Calculated properties

crystal	case	theory	remark	result
amorphous Ga-Zn-O with Ga:Zn = 2:1	O atom (neighbours Ga at 1.80 Å (which has 4 O), Ga at 1.91 Å (5 O), Ga at 1.96 Å (4 O); 2.47 Å from the defect) at an O vacancy holding two H (charge 0; as two H on metals; the missing O was bonded to 2 Ga and 1 Zn; nearest metals Ga at 1.7 Å, Zn at 1.8 Å, Ga at 2.1 Å, Ga at 3.0 Å and Ga at 3.3 Å)	DFT (r2SCAN)	such values missed their lab check; a learned potential made the glass	quadrupole coupling C_Q of ¹⁷O 5.29 MHz; field-gradient asymmetry η 0.60
amorphous Ga-Zn-O with Ga:Zn = 1:2	O atom (bonded to 2 Ga and 2 Zn; 2.65 Å from the defect) at interstitial H (charge -1; as H on metal; nearest metals Zn at 1.6 Å, Zn at 1.7 Å, Zn at 2.3 Å, Zn at 2.5 Å and Ga at 2.9 Å)	LAK on r2SCAN geometries	such values missed their lab check; a learned potential made the glass; usually not the lowest form at this charge; the sign means little, as η is near 1	quadrupole coupling C_Q of ¹⁷O 3.50 MHz
amorphous oxide with a metal composition of In:Ga:Zn = 4:1:1	O atom (bonded to 3 In and 1 Zn; 2.79 Å from the defect) at an O vacancy holding one H (charge -1; as H on metal; the missing O was bonded to 3 In; nearest metals In at 1.4 Å, In at 2.2 Å, In at 2.6 Å, In at 3.6 Å and Ga at 3.8 Å)	DFT (r2SCAN)	such values missed their lab check; a learned potential made the glass; metals trap two of the electrons, and in HSE06 such forms are almost never as stable as charge +1; includes a lasting rearrangement of the glass; the sign means little, as η is near 1	quadrupole coupling C_Q of ¹⁷O 2.77 MHz; field-gradient asymmetry η 0.95
amorphous In-Zn-O with In:Zn = 2:1	O atom (bonded to 2 In and 2 Zn at 1.97 to 2.35 Å), quenched sample no. 5, free of defects	DFT (r2SCAN)	such values missed their lab check; a learned potential made the glass	quadrupole coupling C_Q of ¹⁷O 4.28 MHz; field-gradient asymmetry η 0.60
amorphous In-Ga-O with In:Ga = 1:1	O atom (bonded to 3 Ga; 2.49 Å from the defect) at interstitial H (charge -1; as H on metal; nearest metals In at 1.8 Å, In at 2.2 Å, In at 2.5 Å, Ga at 3.0 Å and Ga at 3.2 Å)	HSE06 on r2SCAN geometries	such values missed their lab check; a learned potential made the glass; usually not the lowest form at this charge	quadrupole coupling C_Q of ¹⁷O 6.31 MHz
amorphous In-Ga-O with In:Ga = 1:5	O atom (bonded to 2 In and 1 Ga at 1.80 to 2.19 Å), quenched sample no. 8, free of defects	HSE06 on r2SCAN geometries	such values missed their lab check; a learned potential made the glass	quadrupole coupling C_Q of ¹⁷O 4.39 MHz
amorphous oxide with a metal composition of In:Ga:Zn = 2:1:3	O atom (bonded to 1 In, 1 Ga and 1 Zn; 1.76 Å from the defect) at interstitial H (charge -1; as a hydroxyl; nearest metals Zn at 2.4 Å, Ga at 2.4 Å, In at 2.6 Å, In at 2.8 Å and Zn at 3.0 Å)	DFT (r2SCAN)	such values missed their lab check; a learned potential made the glass; metals trap two of the electrons, and in HSE06 such forms are almost never as stable as charge +1	quadrupole coupling C_Q of ¹⁷O 3.86 MHz; field-gradient asymmetry η 0.69
amorphous oxide with a metal composition of In:Ga:Zn = 3:1:1	O atom (bonded to 4 In at 2.12 to 2.32 Å), quenched sample no. 6, free of defects	HSE06 on r2SCAN geometries	such values missed their lab check; a learned potential made the glass	quadrupole coupling C_Q of ¹⁷O -3.26 MHz
amorphous In-Ga-Zn oxide (In:Ga:Zn = 1:3:6)	O atom (bonded to 1 Ga and 2 Zn at 1.85 to 1.96 Å), defect-free, quenched sample 7	DFT (r2SCAN)	such values missed their lab check; a learned potential made the glass	quadrupole coupling C_Q of ¹⁷O 5.44 MHz; field-gradient asymmetry η 0.22
amorphous oxide with a metal composition of In:Ga:Zn = 2:1:2	O atom (bonded to 2 Ga and 1 Zn; 2.91 Å from the defect) at an O vacancy with one H 3.5 Å away (charge -1; as H on metal; the missing O was bonded to 1 In, 1 Ga and 1 Zn; the metals nearest to the vacant site are Zn at 1.7 Å, In at 1.9 Å, In at 2.4 Å, Zn at 3.3 Å and In at 3.4 Å)	LAK on r2SCAN geometries	such values missed their lab check; a learned potential made the glass; it may ionize in a larger cell; metals trap two of the electrons, and in HSE06 such forms are almost never as stable as charge +1	quadrupole coupling C_Q of ¹⁷O 4.26 MHz
amorphous oxide with a metal composition of In:Ga:Zn = 2:1:1	O atom (bonded to 3 In and 1 Ga; 2.48 Å from the defect) at an O vacancy with one H 3.4 Å away (charge -1; as H on metal; the missing O was bonded to 3 In and 1 Zn; the metals nearest to the vacant site are Ga at 1.6 Å, In at 1.7 Å, In at 2.4 Å, Zn at 3.0 Å and In at 3.6 Å)	DFT (r2SCAN)	such values missed their lab check; a learned potential made the glass; metals trap two of the electrons, and in HSE06 such forms are almost never as stable as charge +1	quadrupole coupling C_Q of ¹⁷O 3.49 MHz; field-gradient asymmetry η 0.47
amorphous Ga-Zn oxide (Ga:Zn = 1:5)	O atom (bonded to 3 Zn; 3.91 Å from the defect) at an O vacancy holding one H (charge +1; as H on metal; the missing O was bonded to 1 Ga and 2 Zn; nearest metals Ga at 1.8 Å, Zn at 1.9 Å, Zn at 2.4 Å, Zn at 3.3 Å and Zn at 3.6 Å)	HSE06 on r2SCAN geometries	such values missed their lab check; a learned potential made the glass	quadrupole coupling C_Q of ¹⁷O 4.82 MHz